Simulation summary

| compound | symmetry | case | method | remark | vacuum work function [eV] | expt. |
|---|---|---|---|---|---|---|
| rhombohedral cobalt platinum nickel silicide CoPt2NiSi2(11-20) | R3m, No. 160 | 5.8 Å thin film | PBE | - | 4.98 | - |
| tetragonal HfBiZn intermetallic | P4/mmm, No. 123 | (110) surface plane, 9.1 Å thin film | PBE | doubtful: the cells may differ in a second way, such as a distortion that only some of them made, so their differences needn't come from the stated change | 3.90 | - |
| W | - | (110)-oriented slab, thickness ~11 Å, Au replacing the outermost W atoms | RPBE | - | 4.84 | - |
| HfTi2NbN4 | C2/m | (010) surface, 4.6 Å film | PBEsol | - | 3.50 | - |
| monoclinic HgPb2Sn intermetallic | Cm, No. 8 | (010) surface plane, 6.8 Å thin film | PBEsol | - | 3.83 | - |
| TiCu2 | - | (001) film, about 9 Å thick (on the ordered crystal's own axes) | optB88-vdW | - | 4.50 | - |
| monoclinic tantalum arsenide TaAs2(100) | C2/m, No. 12 | 8.1 Å thin film | PBEsol | - | 4.67 | - |
| trigonal FeCo2 intermetallic | P-3m1, No. 164 | (0001) surface plane, 18.5 Å thin film | PBEsol | - | 4.83 | - |
| rhombohedral molybdenum nitride Mo2N(11-20) | R-3m, No. 166 | 4.4 Å thin film | PBE | - | 3.97 | Mo2N (phase not stated): work function 5.33 eV |
| hcp Pd(10-10) | P63/mmc, No. 194 | 19.2 Å thin film | r2SCAN | - | 5.19 | Pd (fcc (A1), Fm-3m): work function 4.99 eV |
| rock-salt SbY(001) | - | 9.2 Å thin film | PBE | - | 3.86 | - |
| marcasite-type RuAs2 | Pnnm | (100) surface, 13.6 Å film | PBE | - | 4.71 | - |